DFT results

We ran optB88-vdW on Na2Pb2S3 in C2/m (+0.75% uniaxial strain along [001]) and found that its calculated electronic band gap is 1.1 eV.